Relaxed structures from a DFT study of Mn on Mo's site beside an adatom of H in free-standing monolayer 2H-MoTe2

They can include metastable forms and reference structures, such as a clean host or a free molecule. Learned potentials proposed many of the starting structures, and made any amorphous part.

A slab (HMnMo35Te72, charge +1, net moment 1 μB), relaxed in HSE06:
109
Lattice="21.0747 0 0 -10.5374 18.2512 0 0 0 20" pbc="T T F"
Te 3.535 2.041 7.514
Te 7.047 2.028 7.523
Te 10.546 2.03 7.539
Te 0.007 2.153 7.479
Te -1.772 5.101 7.526
Te 1.77 5.136 7.492
Te 5.28 5.088 7.523
Te 8.789 5.075 7.539
Te -3.523 8.114 7.547
Te -0.005 8.125 7.542
Te 3.519 8.131 7.535
Te 7.031 8.118 7.54
Te 14.044 8.108 7.549
Te -5.272 11.143 7.548
Te -1.756 11.153 7.543
Te 1.756 11.161 7.544
Te -7.006 14.166 7.527
Te -3.503 14.184 7.542
Te 0.007 14.192 7.544
Te -8.669 17.18 7.481
Te -5.205 17.215 7.492
Te -1.736 17.233 7.535
Te 14.047 2.018 7.576
Te 17.542 1.994 7.593
Te 12.295 5.068 7.55
Te 15.799 5.063 7.56
Te 10.536 8.114 7.551
Te 5.264 11.153 7.554
Te 8.771 11.156 7.577
Te 12.284 11.151 7.561
Te 3.523 14.201 7.592
Te 7.007 14.187 7.579
Te 10.498 14.194 7.594
Te 1.753 17.234 7.554
Te 5.252 17.225 7.578
Te 8.817 17.258 7.844
Mn 0.334 0.194 9.207
Mo 10.536 0.006 9.334
Mo 8.787 3.041 9.323
Mo 12.283 3.043 9.344
Mo 1.785 3.134 9.284
Mo 5.287 3.052 9.3
Mo 19.281 3.102 9.333
Mo -3.515 6.089 9.34
Mo 0.005 6.083 9.318
Mo 3.515 6.097 9.314
Mo 7.027 6.089 9.323
Mo 10.539 6.085 9.335
Mo 14.046 6.086 9.342
Mo -1.764 9.128 9.332
Mo 1.757 9.132 9.328
Mo 5.273 9.121 9.334
Mo 8.777 9.116 9.345
Mo 12.294 9.122 9.343
Mo 15.799 9.121 9.339
Mo -7.021 12.163 9.341
Mo -3.514 12.159 9.332
Mo -0.002 12.166 9.335
Mo 12.327 15.145 9.335
Mo -5.267 15.214 9.319
Mo -1.75 15.207 9.328
Mo 1.738 15.214 9.35
Mo -6.931 18.23 9.285
Mo -3.5 18.246 9.315
Mo 15.799 3.048 9.365
Mo 3.507 12.149 9.35
Mo 6.996 12.158 9.366
Mo 10.539 12.158 9.366
Mo 5.281 15.217 9.394
Mo 3.49 18.231 9.365
Mo 17.406 0.005 9.45
Mo 8.709 15.072 9.451
Te 3.52 2.033 11.061
Te 7.026 2.03 11.102
Te 10.525 2.032 11.127
Te 14.026 2.032 11.141
Te 0.022 2.066 11.064
Te -1.748 5.104 11.135
Te 1.769 5.098 11.119
Te 5.271 5.069 11.102
Te 8.778 5.068 11.114
Te 12.287 5.073 11.13
Te 15.798 5.088 11.138
Te -3.515 8.117 11.127
Te 0 8.113 11.11
Te 3.511 8.109 11.115
Te 7.022 8.099 11.127
Te 10.537 8.104 11.13
Te 14.047 8.11 11.133
Te -5.264 11.147 11.128
Te 1.742 11.144 11.131
Te 5.246 11.121 11.145
Te 8.773 11.131 11.142
Te 12.306 11.137 11.139
Te -1.759 11.151 11.123
Te -6.991 14.185 11.136
Te -3.511 14.194 11.11
Te -0.015 14.188 11.131
Te 3.483 14.178 11.138
Te -8.737 17.237 11.064
Te -5.238 17.234 11.12
Te -1.758 17.237 11.115
Te 1.717 17.234 11.144
Te 17.556 2.077 11.171
Te 6.955 14.11 11.223
Te 10.576 14.166 11.173
Te 5.16 17.219 11.224
Te 8.655 17.165 11.239
H 7.704 16.617 12.521

A slab (HMnMo35Te72, net moment 2 μB), relaxed in HSE06:
109
Lattice="21.0747 0 0 -10.5374 18.2512 0 0 0 20" pbc="T T F"
Te 3.523 2.037 7.541
Te 7.045 2.029 7.534
Te 0.019 2.199 7.463
Te -1.769 5.111 7.544
Te 5.279 5.094 7.532
Te 1.774 5.167 7.49
Te 3.517 8.141 7.547
Te -6.983 14.159 7.519
Te -8.671 17.168 7.501
Te -5.196 17.208 7.49
Te 10.551 2.032 7.553
Te 14.056 2.018 7.593
Te 17.553 1.986 7.601
Te 8.791 5.077 7.555
Te 12.299 5.07 7.565
Te 15.805 5.062 7.573
Te -3.519 8.118 7.559
Te -0.005 8.138 7.55
Te 7.03 8.123 7.554
Te 10.539 8.121 7.568
Te 14.049 8.109 7.565
Te -5.265 11.142 7.562
Te -1.752 11.156 7.556
Te 1.754 11.165 7.557
Te 5.254 11.15 7.564
Te 8.765 11.162 7.597
Te 12.291 11.157 7.578
Te -3.493 14.183 7.556
Te 0.01 14.193 7.555
Te 3.518 14.2 7.606
Te 6.988 14.175 7.582
Te 10.501 14.192 7.627
Te -1.73 17.235 7.551
Te 1.76 17.234 7.569
Te 5.262 17.222 7.599
Te 8.862 17.252 7.89
Mn 0.391 0.278 9.203
Mo 10.543 0.01 9.347
Mo 8.79 3.039 9.333
Mo -1.786 3.102 9.34
Mo 5.29 3.062 9.306
Mo 1.763 3.181 9.286
Mo 0.016 6.104 9.327
Mo 3.515 6.108 9.324
Mo 7.023 6.092 9.334
Mo 10.543 6.087 9.348
Mo -1.761 9.132 9.345
Mo 1.754 9.139 9.341
Mo 5.268 9.123 9.347
Mo -3.506 12.157 9.345
Mo -0.001 12.17 9.349
Mo -8.692 15.113 9.343
Mo -5.252 15.215 9.329
Mo -1.74 15.206 9.34
Mo -6.905 18.204 9.291
Mo -3.502 18.243 9.323
Mo 12.289 3.045 9.357
Mo 15.813 3.047 9.376
Mo -3.515 6.097 9.352
Mo 14.053 6.084 9.355
Mo -5.267 9.12 9.352
Mo 8.773 9.117 9.358
Mo 12.303 9.123 9.356
Mo 3.501 12.147 9.364
Mo 10.542 12.144 9.381
Mo -7.002 12.168 9.354
Mo 6.97 12.152 9.381
Mo 1.735 15.212 9.364
Mo 5.269 15.211 9.409
Mo 3.496 18.232 9.38
Mo 17.43 0.005 9.459
Mo 8.664 15.044 9.468
Te 3.507 2.03 11.043
Te 7.021 2.031 11.107
Te 10.528 2.034 11.138
Te 14.037 2.034 11.15
Te 0.036 2.097 11.079
Te -1.742 5.109 11.135
Te 1.772 5.121 11.136
Te 5.268 5.071 11.11
Te 8.777 5.069 11.121
Te 12.29 5.075 11.141
Te 15.806 5.086 11.149
Te -3.51 8.12 11.142
Te 0 8.123 11.124
Te 3.509 8.115 11.127
Te 7.02 8.101 11.138
Te 10.539 8.11 11.14
Te 14.053 8.111 11.144
Te -5.257 11.147 11.14
Te 1.74 11.147 11.145
Te 8.766 11.137 11.15
Te 12.314 11.143 11.148
Te -1.756 11.154 11.137
Te -3.502 14.195 11.119
Te -0.013 14.19 11.147
Te -8.747 17.241 11.051
Te -5.232 17.228 11.138
Te -1.756 17.241 11.122
Te 17.571 2.069 11.18
Te 5.235 11.116 11.162
Te -6.969 14.183 11.164
Te 3.477 14.178 11.152
Te 10.584 14.165 11.167
Te 8.684 17.147 11.229
Te 1.723 17.236 11.156
Te 5.175 17.218 11.228
Te 6.931 14.094 11.251
H 7.744 16.636 12.537

A slab (HMnMo35Te72, charge +1, net moment 1 μB), relaxed in HSE06:
109
Lattice="21.0747 0 0 -10.5374 18.2512 0 0 0 20" pbc="T T F"
Te -6.978 14.166 8.149
Te 7.005 14.185 8.149
Te 3.502 2.029 8.215
Te 7.026 2.028 8.183
Te 10.537 2.036 8.182
Te 14.047 2.036 8.226
Te 1.743 5.087 8.182
Te 5.26 5.073 8.196
Te 8.779 5.072 8.187
Te 12.294 5.076 8.196
Te 15.806 5.084 8.235
Te -3.519 8.127 8.194
Te 0.002 8.112 8.213
Te 3.515 8.107 8.192
Te 7.027 8.108 8.171
Te 10.536 8.112 8.183
Te 14.047 8.109 8.194
Te -5.26 11.147 8.177
Te 5.271 11.146 8.177
Te 12.299 11.15 8.177
Te -1.747 11.151 8.184
Te 1.761 11.154 8.169
Te 8.779 11.152 8.181
Te -3.494 14.189 8.18
Te 0.009 14.194 8.172
Te 3.515 14.197 8.191
Te 10.54 14.196 8.195
Te -8.708 17.195 8.221
Te -5.221 17.217 8.153
Te -1.74 17.24 8.18
Te 1.755 17.243 8.182
Te 5.247 17.232 8.177
Te 17.54 2.058 8.276
Te -1.768 5.095 8.263
Te 8.758 17.251 8.28
Te -0.058 2.028 8.364
Mo 10.543 0.008 9.972
Mo 17.441 0.012 10.022
Mo 5.279 3.042 9.98
Mo 8.778 3.038 9.972
Mo 1.796 3.131 10.02
Mo 12.27 3.051 9.987
Mo 15.779 3.064 10.037
Mo -3.527 6.147 10.025
Mo 0.028 6.094 10.021
Mo 3.494 6.081 9.99
Mo 7.021 6.094 9.972
Mo 10.534 6.089 9.976
Mo 14.038 6.095 9.999
Mo -5.273 9.138 9.98
Mo -1.766 9.138 9.986
Mo 1.769 9.147 9.976
Mo 5.281 9.12 9.968
Mo 8.773 9.123 9.967
Mo 12.292 9.132 9.972
Mo -7.01 12.166 9.966
Mo -3.506 12.164 9.967
Mo 0.013 12.169 9.966
Mo 3.512 12.157 9.964
Mo 7.018 12.178 9.966
Mo 10.544 12.158 9.966
Mo -8.699 15.126 9.971
Mo 8.721 15.13 9.983
Mo -5.256 15.205 9.967
Mo -1.741 15.208 9.965
Mo 1.748 15.216 9.968
Mo 5.287 15.206 9.976
Mn -10.454 18.132 10.005
Mo -6.911 18.222 9.982
Mo -3.503 18.243 9.97
Mo 3.5 18.225 9.991
Mo 19.22 3.139 10.136
Te 0.054 1.943 11.722
Te 8.779 11.152 11.75
Te 3.507 14.186 11.745
Te 10.548 14.182 11.75
Te -8.685 17.166 11.748
Te 8.763 17.211 11.731
Te 3.543 2.014 11.772
Te 7.034 2.022 11.763
Te 10.521 2.029 11.771
Te 13.993 2.017 11.783
H 19.127 3.222 11.85
Te 1.776 5.105 11.839
Te 5.276 5.075 11.763
Te 8.776 5.072 11.758
Te 12.273 5.079 11.778
Te 15.779 5.109 11.808
Te -1.76 5.291 11.849
Te 3.525 8.124 11.761
Te 7.029 8.114 11.765
Te 10.531 8.119 11.758
Te 14.036 8.132 11.772
Te -3.533 8.182 11.799
Te 0.021 8.166 11.775
Te 5.271 11.149 11.752
Te -5.264 11.164 11.763
Te -1.746 11.173 11.763
Te 1.765 11.168 11.766
Te 12.299 11.155 11.757
Te -6.973 14.162 11.786
Te -3.493 14.191 11.751
Te 0.006 14.194 11.759
Te 6.999 14.168 11.798
Te -5.209 17.207 11.792
Te -1.743 17.234 11.756
Te 1.737 17.228 11.772
Te 5.213 17.187 11.813
Te 17.401 1.949 11.851

A slab (HMnMo35Te72, charge -1, net moment 3 μB), relaxed in HSE06:
109
Lattice="21.0747 0 0 -10.5374 18.2512 0 0 0 20" pbc="T T F"
Te 3.518 2.03 7.525
Te 7.047 2.022 7.515
Te 10.551 2.025 7.538
Te 0.002 2.188 7.462
Te -1.767 5.134 7.499
Te 5.275 5.09 7.516
Te 8.791 5.074 7.54
Te 1.768 5.164 7.469
Te -3.521 8.12 7.546
Te -0.004 8.141 7.536
Te 3.517 8.14 7.532
Te 7.03 8.123 7.538
Te 14.047 8.109 7.55
Te -5.265 11.14 7.546
Te -1.754 11.154 7.538
Te 1.751 11.163 7.539
Te -6.974 14.153 7.498
Te -3.488 14.175 7.536
Te 0.007 14.184 7.539
Te -8.639 17.158 7.462
Te -5.18 17.199 7.469
Te -1.728 17.225 7.532
Te 14.055 2.003 7.585
Te 17.554 1.98 7.621
Te 12.303 5.064 7.555
Te 15.811 5.059 7.563
Te 10.538 8.122 7.555
Te 5.254 11.153 7.553
Te 8.763 11.169 7.585
Te 12.287 11.162 7.562
Te 3.509 14.192 7.594
Te 6.981 14.184 7.568
Te 10.493 14.212 7.621
Te 1.749 17.223 7.553
Te 5.238 17.203 7.568
Te 8.875 17.291 7.907
Mn 0.476 0.274 9.176
Mo 10.536 0.001 9.331
Mo 8.788 3.034 9.315
Mo 12.284 3.035 9.342
Mo 5.292 3.054 9.284
Mo -1.78 3.179 9.321
Mo 1.765 3.187 9.264
Mo -3.5 6.102 9.336
Mo 0.012 6.107 9.309
Mo 3.508 6.107 9.304
Mo 7.023 6.092 9.315
Mo 10.543 6.086 9.332
Mo 14.055 6.089 9.34
Mo -1.763 9.137 9.328
Mo 1.755 9.142 9.324
Mo 5.269 9.122 9.331
Mo 8.771 9.12 9.342
Mo 12.302 9.127 9.34
Mo 15.804 9.123 9.337
Mo 3.492 12.139 9.35
Mo -7.002 12.167 9.336
Mo -3.505 12.155 9.328
Mo -0.004 12.164 9.333
Mo -8.671 15.119 9.321
Mo -5.241 15.206 9.309
Mo -1.741 15.198 9.324
Mo 1.722 15.204 9.35
Mo -6.893 18.185 9.264
Mo -3.493 18.234 9.304
Mo 15.794 3.053 9.364
Mo 10.542 12.15 9.364
Mo 6.968 12.159 9.367
Mo 5.254 15.2 9.398
Mo 3.477 18.204 9.367
Mo 8.641 15.057 9.455
Mo 6.824 18.206 9.455
Te 3.502 2.021 11.01
Te 0.028 2.077 11.04
Te -8.723 17.236 11.04
Te 7.018 2.025 11.086
Te 10.524 2.028 11.12
Te 14.034 2.019 11.132
Te 17.576 2.071 11.139
Te -1.737 5.129 11.145
Te 1.766 5.114 11.116
Te 5.264 5.064 11.085
Te 8.776 5.066 11.1
Te 12.293 5.07 11.121
Te 15.812 5.087 11.131
Te -3.512 8.122 11.123
Te 0.001 8.123 11.104
Te 3.508 8.111 11.106
Te 7.019 8.099 11.12
Te 10.538 8.111 11.121
Te 14.051 8.112 11.129
Te -5.258 11.147 11.122
Te 1.735 11.142 11.132
Te 5.234 11.115 11.144
Te 8.767 11.143 11.132
Te 12.312 11.149 11.131
Te -1.758 11.151 11.122
Te -6.963 14.182 11.146
Te -3.501 14.189 11.103
Te -0.019 14.181 11.132
Te 3.465 14.167 11.138
Te 10.582 14.185 11.138
Te -5.224 17.222 11.116
Te -1.758 17.232 11.106
Te 1.706 17.224 11.144
Te 6.924 14.101 11.243
Te 5.137 17.196 11.242
Te 8.673 17.175 11.197
H 7.777 16.657 12.538

A slab (HMnMo35Te72, charge +2), relaxed in rev-vdW-DF2:
109
Lattice="21.2289 0 0 -10.6145 18.3848 0 0 0 20" pbc="T T F"
Te 10.616 2.048 8.147
Te 3.546 2.054 8.148
Te 8.846 5.11 8.147
Te 7.08 8.169 8.142
Te 10.614 8.169 8.148
Te 1.773 11.233 8.149
Te 5.315 11.233 8.148
Te 8.845 11.228 8.146
Te 12.382 11.228 8.149
Te -7.083 14.301 8.136
Te 0.001 14.3 8.149
Te 7.083 14.302 8.145
Te 10.61 14.28 8.136
Te -5.319 17.368 8.145
Te 7.078 2.047 8.153
Te 14.153 2.048 8.175
Te 17.692 2.058 8.229
Te -1.766 5.091 8.236
Te 1.764 5.103 8.172
Te 5.307 5.112 8.161
Te 12.386 5.111 8.162
Te 15.924 5.105 8.195
Te -3.543 8.161 8.178
Te 0.002 8.16 8.182
Te 3.544 8.165 8.159
Te 14.149 8.164 8.156
Te -5.314 11.231 8.153
Te -1.771 11.227 8.158
Te -3.546 14.302 8.157
Te 3.547 14.302 8.154
Te -8.902 17.391 8.247
Te -1.772 17.37 8.15
Te 1.777 17.371 8.16
Te 5.322 17.368 8.165
Te -0.013 1.989 8.324
Te 8.901 17.39 8.255
Mo 3.56 0.03 9.978
Mo 7.064 0 9.963
Mo 10.612 0.01 9.964
Mo 14.163 0 9.981
Mo 17.676 0.001 10.012
Mo 1.833 3.082 10.007
Mo 5.309 3.064 9.971
Mo 8.848 3.067 9.962
Mo 12.373 3.066 9.974
Mo 15.9 3.066 10.016
Mo 0.021 6.123 10.016
Mo 3.534 6.123 9.982
Mo 7.081 6.134 9.963
Mo 10.611 6.13 9.965
Mo 14.148 6.133 9.987
Mo 17.682 6.136 10.019
Mo -1.774 9.192 9.983
Mo 1.783 9.198 9.972
Mo 5.32 9.188 9.962
Mo 8.843 9.189 9.959
Mo 12.382 9.189 9.964
Mo 15.905 9.193 9.974
Mo -7.084 12.267 9.961
Mo -3.546 12.253 9.964
Mo 0.003 12.256 9.963
Mo 3.545 12.254 9.96
Mo 7.085 12.261 9.961
Mo 10.611 12.252 9.961
Mo -5.332 15.331 9.962
Mo -1.769 15.326 9.96
Mo 1.771 15.322 9.962
Mo 5.325 15.321 9.97
Mo 8.859 15.282 9.978
Mo 12.371 15.275 9.967
Mn 10.614 18.352 10.005
Mo 19.421 3.079 10.113
Te 0.112 1.907 11.739
Te -8.873 17.356 11.721
Te 8.902 17.356 11.743
Te 3.589 2.043 11.822
Te 7.088 2.043 11.776
Te 10.602 2.044 11.784
Te 14.104 2.036 11.806
Te 1.798 5.116 11.833
Te 5.325 5.113 11.781
Te 8.845 5.109 11.778
Te 12.366 5.112 11.787
Te 15.891 5.122 11.823
Te -3.56 8.213 11.806
Te 0.022 8.212 11.798
Te 3.555 8.179 11.783
Te 7.083 8.172 11.78
Te 10.609 8.172 11.776
Te 14.137 8.181 11.793
Te -5.319 11.246 11.778
Te -1.77 11.249 11.782
Te 1.777 11.247 11.778
Te 5.315 11.234 11.772
Te 8.845 11.225 11.774
Te 12.381 11.23 11.773
Te -7.076 14.295 11.789
Te -3.544 14.305 11.765
Te -0.001 14.302 11.774
Te 3.539 14.293 11.772
Te 7.077 14.286 11.792
Te 10.618 14.266 11.8
Te 5.288 17.328 11.809
Te -5.304 17.359 11.79
Te -1.772 17.366 11.773
Te 1.759 17.36 11.778
Te 17.551 1.969 11.861
H -1.828 3.179 11.861
Te -1.762 5.28 11.864

A slab (HMnMo35Te72, charge +1, net moment 1 μB), relaxed in rev-vdW-DF2:
109
Lattice="21.2289 0 0 -10.6145 18.3848 0 0 0 20" pbc="T T F"
Te 7.098 2.048 7.52
Te 10.628 2.047 7.535
Te 0.019 2.058 7.527
Te 3.569 2.061 7.506
Te -1.773 5.09 7.549
Te 1.78 5.132 7.504
Te 5.323 5.123 7.52
Te 8.858 5.114 7.536
Te 12.39 5.109 7.544
Te -3.542 8.164 7.546
Te -0.002 8.17 7.538
Te 3.545 8.18 7.534
Te 7.087 8.18 7.535
Te 10.619 8.175 7.544
Te 14.152 8.171 7.55
Te -5.316 11.235 7.546
Te -1.771 11.234 7.543
Te 1.774 11.241 7.541
Te 5.314 11.242 7.548
Te -7.094 14.305 7.55
Te -3.54 14.298 7.538
Te 0.007 14.301 7.541
Te -8.823 17.372 7.527
Te -5.281 17.36 7.504
Te -1.758 17.365 7.534
Te 1.778 17.366 7.548
Te 14.159 2.044 7.565
Te 17.677 2.009 7.573
Te 15.921 5.096 7.556
Te 8.85 11.24 7.565
Te 12.374 11.24 7.557
Te 3.554 14.308 7.571
Te 7.088 14.313 7.588
Te 10.578 14.304 7.574
Te 5.325 17.366 7.588
Te 8.921 17.406 7.777
Mn 0.191 0.111 9.236
Mo 3.583 0.012 9.316
Mo 7.076 0.006 9.335
Mo 10.617 0.008 9.35
Mo 1.802 3.097 9.316
Mo 5.327 3.076 9.325
Mo 8.855 3.065 9.342
Mo 0.015 6.115 9.342
Mo 3.543 6.125 9.335
Mo 7.082 6.136 9.342
Mo 1.771 9.192 9.346
Mo 5.316 9.191 9.35
Mo -5.311 15.34 9.342
Mo -1.768 15.322 9.346
Mo 14.145 0 9.375
Mo 19.437 3.042 9.368
Mo 12.382 3.07 9.361
Mo 15.931 3.062 9.383
Mo 10.622 6.133 9.354
Mo 14.153 6.127 9.362
Mo 17.691 6.121 9.361
Mo -5.307 9.192 9.358
Mo -1.771 9.187 9.351
Mo 8.85 9.188 9.361
Mo 12.383 9.193 9.362
Mo 7.072 12.25 9.375
Mo -3.544 12.257 9.351
Mo 0.002 12.258 9.352
Mo 3.541 12.25 9.363
Mo 10.618 12.265 9.384
Mo 14.146 12.261 9.361
Mo 1.765 15.326 9.363
Mo 5.318 15.327 9.4
Mo 12.352 15.312 9.368
Mo 17.631 0.028 9.457
Mo 8.839 15.254 9.458
Te 0.035 1.992 11.08
Te 7.082 2.049 11.147
Te 3.56 2.056 11.131
Te 5.316 5.109 11.147
Te -8.872 17.419 11.08
Te 10.61 2.047 11.166
Te 14.139 2.052 11.182
Te 17.687 2.078 11.232
Te -1.753 5.105 11.163
Te 1.783 5.106 11.157
Te 8.847 5.108 11.155
Te 12.381 5.112 11.173
Te 15.92 5.119 11.18
Te -3.535 8.17 11.168
Te 0.004 8.164 11.154
Te 3.54 8.163 11.152
Te 7.077 8.164 11.166
Te 10.618 8.166 11.173
Te 14.155 8.172 11.171
Te -5.307 11.239 11.168
Te -1.771 11.234 11.159
Te 1.763 11.227 11.165
Te 5.298 11.215 11.176
Te 8.846 11.219 11.182
Te 12.393 11.227 11.18
Te 7.04 14.243 11.225
Te -7.07 14.314 11.163
Te -3.543 14.306 11.153
Te -0.01 14.298 11.165
Te 3.52 14.289 11.18
Te 10.643 14.278 11.233
Te -5.301 17.376 11.157
Te -1.775 17.369 11.151
Te 1.747 17.365 11.176
Te 5.241 17.36 11.224
Te 8.77 17.32 11.322
H 7.676 16.69 12.496

A slab (HMnMo35Te72, net moment 2 μB), relaxed in rev-vdW-DF2:
109
Lattice="21.2289 0 0 -10.6145 18.3848 0 0 0 20" pbc="T T F"
Te 7.089 2.041 7.537
Te 3.546 2.059 7.531
Te 0.029 2.151 7.466
Te 5.319 5.126 7.526
Te 1.787 5.178 7.5
Te -0.003 8.194 7.543
Te 3.544 8.196 7.547
Te -5.293 17.353 7.51
Te 10.63 2.041 7.55
Te 14.174 2.035 7.591
Te 17.697 1.996 7.589
Te -1.771 5.114 7.57
Te 8.857 5.107 7.553
Te 12.395 5.101 7.563
Te 15.93 5.092 7.568
Te -3.539 8.172 7.56
Te 7.084 8.177 7.552
Te 10.621 8.168 7.56
Te 14.158 8.164 7.57
Te -5.311 11.231 7.559
Te -1.77 11.242 7.559
Te 5.306 11.24 7.556
Te 8.84 11.23 7.592
Te 12.379 11.231 7.585
Te 1.772 11.251 7.556
Te -7.093 14.291 7.557
Te -3.546 14.299 7.562
Te 0.008 14.304 7.555
Te 3.562 14.311 7.599
Te 7.091 14.3 7.602
Te 10.575 14.269 7.585
Te -8.85 17.346 7.569
Te -1.761 17.363 7.552
Te 1.784 17.363 7.566
Te 5.343 17.358 7.605
Te 8.987 17.4 7.87
Mn 0.255 0.306 9.23
Mo 5.319 3.087 9.331
Mo 1.765 3.156 9.312
Mo 3.548 6.143 9.344
Mo 0.029 6.151 9.349
Mo -7.029 18.378 9.325
Mo -3.552 18.378 9.347
Mo 10.619 0.005 9.366
Mo 19.467 3.048 9.369
Mo 8.854 3.056 9.354
Mo 12.385 3.063 9.376
Mo 15.953 3.065 9.397
Mo 7.076 6.13 9.353
Mo 10.624 6.126 9.368
Mo 14.164 6.116 9.377
Mo 17.685 6.133 9.375
Mo -5.3 9.193 9.375
Mo -1.767 9.195 9.366
Mo 1.765 9.204 9.359
Mo 5.311 9.197 9.364
Mo 8.849 9.172 9.377
Mo 12.386 9.177 9.379
Mo 3.54 12.243 9.38
Mo 7.044 12.239 9.394
Mo 10.614 12.244 9.405
Mo -7.061 12.256 9.38
Mo -3.545 12.252 9.368
Mo 0.001 12.265 9.368
Mo 12.345 15.227 9.384
Mo -5.324 15.342 9.358
Mo -1.765 15.321 9.362
Mo 1.761 15.326 9.381
Mo 5.333 15.325 9.423
Mo 3.541 18.367 9.393
Mo 17.63 0.022 9.476
Mo 8.839 15.175 9.488
Te 0.051 2.06 11.125
Te 3.533 2.059 11.111
Te -8.917 17.409 11.057
Te 7.068 2.045 11.151
Te 10.609 2.042 11.179
Te 14.154 2.045 11.188
Te 17.714 2.074 11.237
Te -1.744 5.118 11.158
Te 1.788 5.14 11.17
Te 5.309 5.108 11.158
Te 8.844 5.1 11.163
Te 12.386 5.104 11.185
Te 15.929 5.114 11.198
Te -3.529 8.175 11.185
Te 0.005 8.18 11.172
Te 3.538 8.174 11.163
Te 7.072 8.157 11.176
Te 10.618 8.157 11.189
Te 14.162 8.164 11.184
Te -5.301 11.234 11.19
Te -1.77 11.24 11.175
Te 1.76 11.234 11.181
Te 5.287 11.208 11.2
Te 8.834 11.206 11.192
Te 12.401 11.215 11.19
Te -7.07 14.306 11.189
Te -3.548 14.309 11.162
Te -0.011 14.301 11.185
Te 3.524 14.289 11.191
Te -5.32 17.374 11.176
Te -1.781 17.369 11.163
Te 1.75 17.364 11.192
Te 5.255 17.355 11.249
Te 7.033 14.218 11.26
Te 10.65 14.237 11.266
Te 8.803 17.284 11.297
H 7.749 16.713 12.534

A slab (HMnMo35Te72, charge -1, net moment 3 μB), relaxed in rev-vdW-DF2:
109
Lattice="21.2289 0 0 -10.6145 18.3848 0 0 0 20" pbc="T T F"
Te 3.53 2.038 7.515
Te 7.087 2.034 7.511
Te 10.624 2.04 7.534
Te -0.011 2.148 7.478
Te -1.785 5.129 7.533
Te 5.304 5.12 7.511
Te 8.849 5.109 7.535
Te 12.388 5.105 7.546
Te 1.772 5.175 7.471
Te -3.542 8.178 7.541
Te -0.004 8.191 7.535
Te 3.542 8.196 7.529
Te 7.078 8.181 7.534
Te 10.615 8.176 7.545
Te -5.303 11.228 7.541
Te -1.762 11.239 7.539
Te 5.308 11.248 7.542
Te 1.776 11.251 7.536
Te -7.066 14.275 7.533
Te -3.523 14.285 7.535
Te 0.018 14.298 7.536
Te -8.76 17.302 7.478
Te -5.246 17.332 7.47
Te -1.745 17.354 7.529
Te 1.781 17.358 7.543
Te 14.158 2.031 7.578
Te 17.665 2.016 7.569
Te 15.922 5.101 7.563
Te 14.153 8.171 7.553
Te 8.838 11.245 7.578
Te 12.378 11.239 7.563
Te 3.569 14.317 7.59
Te 7.096 14.322 7.585
Te 10.578 14.291 7.568
Te 5.336 17.369 7.585
Te 9.012 17.46 7.906
Mn 0.44 0.254 9.178
Mo 10.622 -0.002 9.346
Mo 5.316 3.069 9.302
Mo 8.844 3.054 9.332
Mo 1.761 3.172 9.284
Mo 0.016 6.138 9.33
Mo 3.527 6.142 9.322
Mo 7.067 6.132 9.332
Mo 10.616 6.129 9.349
Mo -1.773 9.201 9.349
Mo 1.769 9.209 9.341
Mo 5.309 9.2 9.346
Mo -3.533 12.248 9.349
Mo -5.291 15.33 9.33
Mo -1.754 15.312 9.341
Mo -6.986 18.324 9.284
Mo -3.532 18.368 9.322
Mo 12.371 3.066 9.359
Mo 15.926 3.068 9.384
Mo 19.379 3.107 9.351
Mo 14.149 6.13 9.36
Mo -3.534 6.151 9.359
Mo -5.3 9.197 9.358
Mo 8.841 9.18 9.358
Mo 12.383 9.188 9.36
Mo -7.054 12.249 9.359
Mo 3.539 12.243 9.364
Mo 0.007 12.261 9.35
Mo 7.041 12.258 9.378
Mo 10.62 12.258 9.383
Mo 12.379 15.229 9.35
Mo 1.758 15.328 9.364
Mo 5.338 15.339 9.41
Mo 3.522 18.354 9.378
Mo 17.575 0.054 9.469
Mo 8.836 15.193 9.469
Te 0.015 2.032 11.056
Te 3.516 2.03 11.061
Te 7.06 2.037 11.125
Te 5.294 5.095 11.126
Te 8.833 5.1 11.139
Te 0.004 8.176 11.145
Te 3.535 8.169 11.143
Te -3.532 14.3 11.144
Te -8.847 17.382 11.055
Te -1.772 17.362 11.143
Te 10.599 2.041 11.156
Te 14.135 2.042 11.169
Te 17.683 2.102 11.232
Te -1.754 5.13 11.16
Te 1.774 5.126 11.154
Te 12.376 5.108 11.166
Te 15.921 5.127 11.172
Te -3.532 8.183 11.171
Te 7.067 8.158 11.156
Te 10.612 8.164 11.166
Te 14.156 8.173 11.166
Te -5.294 11.235 11.171
Te -1.763 11.239 11.16
Te 1.764 11.233 11.167
Te 5.29 11.213 11.181
Te 8.836 11.221 11.169
Te 12.4 11.225 11.171
Te 7.041 14.238 11.247
Te -7.049 14.301 11.159
Te -0.005 14.296 11.167
Te 3.528 14.293 11.17
Te 10.662 14.263 11.233
Te 8.796 17.335 11.246
Te -5.288 17.358 11.154
Te 1.742 17.359 11.181
Te 5.236 17.363 11.248
H 7.799 16.758 12.53
